We ran LMBJ on CaNa2GeCl6 in R3 (at 0.5 GPa) and found that its calculated min. direct gap is 4.841 eV.

When Zn3CdBe2Te6 in P3m1 (+4.5% [1-100]/[11-20] shear strain) is calculated with DD-PBE0+SOC, the calculated band gap Eg is 1.77 eV.